Calculated properties

According to harmonic transition-state theory on RPBE//rev-vdW-DF2, the HfSi(210) surface reaction SiCl2F* → SiClF* + Cl* (Si-terminated slab, cell edges b < c < a) has a log₁₀ of the forward rate constant kf (s⁻¹) at 200 °C of 12.1, a log₁₀ of the forward rate constant kf (s⁻¹) at 300 °C of 12.2, a log₁₀ of the forward rate constant kf (s⁻¹) at 400 °C of 12.3 and a common logarithm of the rate constant of the back reaction in s⁻¹ per site, at 300 °C and unit coverages of 10.0.
At the harmonic transition-state theory on optB88-vdW//rev-vdW-DF2 level, the surface reaction Ni(CH3N(CH3)CH2CHN(CH3)CH3)_ads → Ni_ads + CH3N(CH3)CH2CHN(CH3)CH3_ads on Ni(111) (remark: the same calculation in rev-vdW-DF2 missed its lab check on barriers) shows a log₁₀ of the forward rate constant kf (s⁻¹) at 200 °C of 1.0, a log₁₀ of the forward rate constant kf (s⁻¹) at 300 °C of 2.8, a log₁₀ of the forward rate constant kf (s⁻¹) at 400 °C of 4.0 and a common logarithm of the rate constant of the back reaction in s⁻¹ per site, at 300 °C and unit coverages of 7.4.
According to harmonic transition-state theory on rev-vdW-DF2, the reaction Hf(CH3O)(MeCp)2N* → Hf(MeCp)2N* + CH3O* on Hf/N-terminated HfN(100) (remark: this method missed its lab check on barriers) has a log₁₀ of the forward rate constant kf (s⁻¹) at 200 °C of 0.6, a log₁₀ of the forward rate constant kf (s⁻¹) at 300 °C of 2.9 and a log₁₀ of the forward rate constant kf (s⁻¹) at 400 °C of 4.6.
According to harmonic transition-state theory on optB88-vdW//rev-vdW-DF2, CH3OH* → CH2OH* + H* on Mo(321) precovered with 6.3 Br/nm² (1.11 nm² cell) (remark: the same calculation in rev-vdW-DF2 missed its lab check on clean surfaces' barriers; the layer rearranges into a higher form than its reference, and a lower one may exist) has a log₁₀ of the forward rate constant kf (s⁻¹) at 200 °C of 2.1, a log₁₀ of the forward rate constant kf (s⁻¹) at 300 °C of 3.9, a log₁₀ of the forward rate constant kf (s⁻¹) at 400 °C of 5.3 and a common logarithm of the rate constant of the back reaction in s⁻¹ per site, at 300 °C and unit coverages of 5.2.
According to harmonic transition-state theory on rev-vdW-DF2, the reaction Rh(C2H4)2(acac)* → Rh(C2H4)(acac)* + C2H4* on Rh(211) precovered with 4.5 Si per nm² (1.78 nm² cell, acac: acetylacetonate) (remark: this method missed its lab check on clean surfaces' barriers; may be too fast, as any rise to the separated fragments isn't counted) has a log₁₀ of the forward rate constant kf (s⁻¹) at 200 °C of 5.4, a log₁₀ of the forward rate constant kf (s⁻¹) at 300 °C of 6.8, a log₁₀ of the forward rate constant kf (s⁻¹) at 400 °C of 7.7 and a common logarithm of the reaction probability per molecule striking the surface from the gas at 300 °C of 0.0.
According to harmonic transition-state theory on optB88-vdW//rev-vdW-DF2, the reaction SiH2I2* → SiH2I* + I* on Si-terminated NbSi2(10-12) precovered with 7.8 CH3 per nm² (1.53 nm² cell) (remark: the same calculation in rev-vdW-DF2 missed its lab check on clean surfaces' barriers; the surface itself rearranges; an adsorbed state may be short-lived; it may split as it lands; the saddle has no imaginary mode on a rigid slab; the layer rearranges into a higher form than its reference, and a lower one may exist; may include a further rebuilding of the surface; an earlier saddle may be higher) has a log₁₀ of the forward rate constant kf (s⁻¹) at 200 °C of 1.7, a log₁₀ of the forward rate constant kf (s⁻¹) at 300 °C of 3.5 and a log₁₀ of the forward rate constant kf (s⁻¹) at 400 °C of 4.7.
At the harmonic transition-state theory on r2SCAN+rVV10//rev-vdW-DF2 level, the reaction Al(dmap)(CH3)2* → Al(CH3)2* + dmap* on Al/Ni-terminated NiAl(110) precovered with 2.4 dmap per nm² (1.64 nm² cell, dmap: 1-dimethylamino-2-propoxide) (remark: the same calculation in rev-vdW-DF2 missed its lab check on clean surfaces' barriers; the layer has a lower arrangement that the search missed; the layer rearranges into a higher form than its reference, and a lower one may exist; may be too fast, as any rise to the separated fragments isn't counted) shows a log₁₀ of the forward rate constant kf (s⁻¹) at 200 °C of -5.7, a log₁₀ of the forward rate constant kf (s⁻¹) at 300 °C of -2.8, a log₁₀ of the forward rate constant kf (s⁻¹) at 400 °C of -0.6 and a decadic logarithm of the reactive sticking coefficient at 300 °C in the absence of blocking by the layer of -15.9.
According to harmonic transition-state theory on r2SCAN+rVV10//rev-vdW-DF2, CH2N* → CH2* + N* on the Sc/Si-terminated ScSi(010) surface (lattice constants c < a < b) (remark: the same calculation in rev-vdW-DF2 missed its lab check on barriers) has a log₁₀ of the forward rate constant kf (s⁻¹) at 200 °C of 0.4, a log₁₀ of the forward rate constant kf (s⁻¹) at 300 °C of 2.6, a log₁₀ of the forward rate constant kf (s⁻¹) at 400 °C of 4.0 and a common logarithm of the rate constant of the back reaction in s⁻¹ per site, at 300 °C and unit coverages of 3.4.
At the harmonic transition-state theory on optB88-vdW//rev-vdW-DF2 level, I transfer from adsorbed SiF2I to the Mo/Si-terminated tetragonal MoSi2(110) surface to give SiF2* and I* (remark: the same calculation in rev-vdW-DF2 missed its lab check on barriers; no saddle, and the path may rise further) shows a log₁₀ of the forward rate constant kf (s⁻¹) at 200 °C of 11.9, a log₁₀ of the forward rate constant kf (s⁻¹) at 300 °C of 12.2, a log₁₀ of the forward rate constant kf (s⁻¹) at 400 °C of 12.3 and a common logarithm of the rate constant of the back reaction in s⁻¹ per site, at 300 °C and unit coverages of 13.0.
At the harmonic transition-state theory on r2SCAN+rVV10//rev-vdW-DF2 level, Cu(CH3NC(CH2)NCH3)* → Cu* + CH3NC(CH2)NCH3* on the Al/Cu-terminated θ-CuAl2(101) surface (remark: the same calculation in rev-vdW-DF2 missed its lab check on barriers; the saddle has no imaginary mode on a rigid slab) shows a log₁₀ of the forward rate constant kf (s⁻¹) at 200 °C of 8.8, a log₁₀ of the forward rate constant kf (s⁻¹) at 300 °C of 9.6, a log₁₀ of the forward rate constant kf (s⁻¹) at 400 °C of 10.1 and a common logarithm of the rate constant of the back reaction in s⁻¹ per site, at 300 °C and unit coverages of 9.3.
At the harmonic transition-state theory on optB88-vdW//rev-vdW-DF2 level, AlH(CH3)2* → Al(CH3)2* + H* on Al3Ta(110), Al-terminated, 8.6 CH3O nm⁻² precoverage (1.4 nm² cell) (remark: the same calculation in rev-vdW-DF2 missed its lab check on clean surfaces' barriers; the surface itself rearranges; the layer rearranges into a higher form than its reference, and a lower one may exist; an adsorbed state may be short-lived; the layer has a lower arrangement that the search missed; the barrier may be too low, as DFT didn't follow the whole path) shows a log₁₀ of the forward rate constant kf (s⁻¹) at 200 °C of 6.2, a log₁₀ of the forward rate constant kf (s⁻¹) at 300 °C of 7.3 and a log₁₀ of the forward rate constant kf (s⁻¹) at 400 °C of 8.0.
At the harmonic transition-state theory on rev-vdW-DF2 level, scission of surface-bound RuCl2(CO)3 into surface-bound RuCl2(CO)2 and CO on Ru(0001) predosed with Cl to 3.9 atoms/nm² (1.02 nm² cell) (remark: this method missed its lab check on clean surfaces' barriers; the layer rearranges into a higher form than its reference, and a lower one may exist; the saddle has no imaginary mode on a rigid slab; may be too fast, as any rise to the separated fragments isn't counted) shows a log₁₀ of the forward rate constant kf (s⁻¹) at 200 °C of 10.7, a log₁₀ of the forward rate constant kf (s⁻¹) at 300 °C of 10.9 and a log₁₀ of the forward rate constant kf (s⁻¹) at 400 °C of 11.0.
According to harmonic transition-state theory on RPBE//rev-vdW-DF2, the reaction Co(CH3CH(CH3)NC(CH2)NCH(CH3)CH3)* → Co* + CH3CH(CH3)NC(CH2)NCH(CH3)CH3* on Co/Si-terminated CoSi2(110) (remark: the saddle has no imaginary mode on a rigid slab; the barrier may be too low, as DFT didn't follow the whole path) has a log₁₀ of the forward rate constant kf (s⁻¹) at 200 °C of 7.8, a log₁₀ of the forward rate constant kf (s⁻¹) at 300 °C of 8.7, a log₁₀ of the forward rate constant kf (s⁻¹) at 400 °C of 9.4 and a common logarithm of the rate constant of the back reaction in s⁻¹ per site, at 300 °C and unit coverages of 5.2.
According to harmonic transition-state theory on RPBE//rev-vdW-DF2, the surface reaction SiI2N(CH3)2_ads → N(CH3)2_ads + SiI2_ads on Mo5Si3(110), Si termination has a log₁₀ of the forward rate constant kf (s⁻¹) at 200 °C of 10.7, a log₁₀ of the forward rate constant kf (s⁻¹) at 300 °C of 11.2, a log₁₀ of the forward rate constant kf (s⁻¹) at 400 °C of 11.6 and a common logarithm of the rate constant of the back reaction in s⁻¹ per site, at 300 °C and unit coverages of 3.7.
At the harmonic transition-state theory on RPBE//rev-vdW-DF2 level, the reaction Co(cyclo[CCHCHCHCH])(Cp)* → Co(Cp)* + cyclo[CCHCHCHCH]* on Co/Si-terminated CoSi(100) (remark: an adsorbate's ring lies on the surface, and has nearly left its metal) shows a log₁₀ of the forward rate constant kf (s⁻¹) at 200 °C of 8.5, a log₁₀ of the forward rate constant kf (s⁻¹) at 300 °C of 9.3 and a log₁₀ of the forward rate constant kf (s⁻¹) at 400 °C of 9.9.
According to harmonic transition-state theory on optB88-vdW//rev-vdW-DF2, the reaction CH3CH2OH* → CH3CH2O* + H* on Ir(111) precovered with 3.1 acac per nm² (1.61 nm² cell, acac: acetylacetonate) (remark: the same calculation in rev-vdW-DF2 missed its lab check on clean surfaces' barriers; the layer has a lower arrangement that the search missed; the layer rearranges into a lower form than its reference; the search may have missed a lower arrangement of the layer) has a log₁₀ of the forward rate constant kf (s⁻¹) at 200 °C of 6.8, a log₁₀ of the forward rate constant kf (s⁻¹) at 300 °C of 7.9 and a log₁₀ of the forward rate constant kf (s⁻¹) at 400 °C of 8.7.
At the harmonic transition-state theory on r2SCAN+rVV10//rev-vdW-DF2 level, the reaction SiCl2F* → SiCl2* + F* on Si/Ti-terminated C54-TiSi2(131) (axes a < b < c) (remark: the same calculation in rev-vdW-DF2 missed its lab check on barriers; no saddle, as the path falls straight to the products; further bonds break past the saddle) shows a log₁₀ of the forward rate constant kf (s⁻¹) at 200 °C of 12.0, a log₁₀ of the forward rate constant kf (s⁻¹) at 300 °C of 12.1, a log₁₀ of the forward rate constant kf (s⁻¹) at 400 °C of 12.2 and a common logarithm of the rate constant of the back reaction in s⁻¹ per site, at 300 °C and unit coverages of 3.7.
At the harmonic transition-state theory on rev-vdW-DF2 level, bond scission in SiH2Cl2* yielding SiHCl2* + H* on Si-terminated TaSi2(10-12) after adsorption of an additional 11.8 Si atoms nm⁻² (1.53 nm² cell) (remark: this method missed its lab check on clean surfaces' barriers) shows a log₁₀ of the forward rate constant kf (s⁻¹) at 200 °C of 5.2, a log₁₀ of the forward rate constant kf (s⁻¹) at 300 °C of 6.4, a log₁₀ of the forward rate constant kf (s⁻¹) at 400 °C of 7.3, a common logarithm of the rate constant of the back reaction in s⁻¹ per site, at 300 °C and unit coverages of -2.2 and a common logarithm of the reaction probability per molecule striking the surface from the gas at 300 °C of -5.5.
According to harmonic transition-state theory on optB88-vdW//rev-vdW-DF2, the AlI* → Al* + I* step on Al/Rh-terminated RhAl(110) carrying a preadsorbed oxygen density of 8.9 per nm² (1.01 nm² cell) (remark: the same calculation in rev-vdW-DF2 missed its lab check on clean surfaces' barriers; the surface itself rearranges; may include a further rebuilding of the surface) has a log₁₀ of the forward rate constant kf (s⁻¹) at 200 °C of 3.1, a log₁₀ of the forward rate constant kf (s⁻¹) at 300 °C of 4.7, a log₁₀ of the forward rate constant kf (s⁻¹) at 400 °C of 5.8 and a common logarithm of the rate constant of the back reaction in s⁻¹ per site, at 300 °C and unit coverages of 6.1.
According to harmonic transition-state theory on RPBE//rev-vdW-DF2, Ru(cyclo[C(CH2CH2)CHCHCHCH])* → Ru* + cyclo[C(CH2CH2)CHCHCHCH]* on Al/Ru-terminated RuAl(110) (remark: the saddle has no imaginary mode on a rigid slab; a much lower path may exist; DFT didn't follow the whole path) has a log₁₀ of the forward rate constant kf (s⁻¹) at 200 °C of -4.3, a log₁₀ of the forward rate constant kf (s⁻¹) at 300 °C of -1.2, a log₁₀ of the forward rate constant kf (s⁻¹) at 400 °C of 1.0 and a common logarithm of the rate constant of the back reaction in s⁻¹ per site, at 300 °C and unit coverages of 7.3.
According to harmonic transition-state theory on optB88-vdW//rev-vdW-DF2, the reaction (Cp)* → cyclo[CCHCHCHCH]* + H* on Si-terminated MnP-type RhSi(011) (axes b < a < c) precovered with 12.6 Si per nm² (1.58 nm² cell) (remark: the same calculation in rev-vdW-DF2 missed its lab check on clean surfaces' barriers; the surface itself rearranges; the barrier may be too high, as the path starts above the reactants' lowest state; the search may have missed a lower arrangement of the layer) has a log₁₀ of the forward rate constant kf (s⁻¹) at 200 °C of 2.3, a log₁₀ of the forward rate constant kf (s⁻¹) at 300 °C of 4.4, a log₁₀ of the forward rate constant kf (s⁻¹) at 400 °C of 5.8 and a common logarithm of the rate constant of the back reaction in s⁻¹ per site, at 300 °C and unit coverages of 0.7.
At the harmonic transition-state theory on r2SCAN+rVV10//rev-vdW-DF2 level, the reaction Al(N(CH3)2)(EtCp)* → Al(EtCp)* + N(CH3)2* on Al-terminated Ni2Al3(10-11) (remark: the same calculation in rev-vdW-DF2 missed its lab check on barriers) shows a log₁₀ of the forward rate constant kf (s⁻¹) at 200 °C of 5.1, a log₁₀ of the forward rate constant kf (s⁻¹) at 300 °C of 6.5, a log₁₀ of the forward rate constant kf (s⁻¹) at 400 °C of 7.5 and a common logarithm of the rate constant of the back reaction in s⁻¹ per site, at 300 °C and unit coverages of 5.7.
According to harmonic transition-state theory on r2SCAN+rVV10//rev-vdW-DF2, dissociation of adsorbed SiH3CH3 into adsorbed SiH2CH3 and adsorbed H on Ni-terminated δ-Ni2Si(100), axes ordered b < a < c, at a CO precoverage of 5.7 nm⁻² (1.05 nm² cell) (remark: the same calculation in rev-vdW-DF2 missed its lab check on clean surfaces' barriers; the layer rearranges into a higher form than its reference, and a lower one may exist; no saddle was found on the path) has a log₁₀ of the forward rate constant kf (s⁻¹) at 200 °C of 12.8, a log₁₀ of the forward rate constant kf (s⁻¹) at 300 °C of 12.9, a log₁₀ of the forward rate constant kf (s⁻¹) at 400 °C of 13.1, a common logarithm of the rate constant of the back reaction in s⁻¹ per site, at 300 °C and unit coverages of 12.6 and a decadic logarithm of the reactive sticking coefficient at 300 °C in the absence of blocking by the layer of 0.0.
According to harmonic transition-state theory on RPBE//rev-vdW-DF2, the surface reaction WCl6* + Si* ⟶ WCl5* + SiCl* over Si-terminated tetragonal WSi2(112) with 14.5 nm⁻² of preadsorbed Si (1.24 nm² cell) (remark: the layer rearranges into a lower form than its reference; an adsorbed state may be short-lived; the surface itself rearranges; the search may have missed a lower arrangement of the layer) has a log10 of the forward rate constant in s⁻¹ at 200 °C, per site at unit coverages of 1.2, a log10 of the forward rate constant in s⁻¹ at 300 °C, per site at unit coverages of 3.3 and a log10 of the forward rate constant in s⁻¹ at 400 °C, per site at unit coverages of 4.7.